With HSE06 on r2SCAN geometries, we obtain for an O atom (bonded to 1 In, 1 Ga and 1 Zn; 2.56 Å from the defect) at an O vacancy holding one H (charge -1; as H on metal; the missing O was bonded to 1 In, 1 Ga and 1 Zn; nearest metals In at 1.5 Å, Ga at 1.7 Å, Zn at 1.9 Å, Zn at 3.4 Å and Zn at 3.4 Å) in underdense amorphous InGaZnO4 of density 5.24 g/cm³ (remark: such values missed their lab check; a learned potential made the glass; metals trap two of the electrons, and in HSE06 such forms are almost never as stable as charge +1) a ¹⁷O quadrupole coupling constant (C_Q) of 5.05 MHz.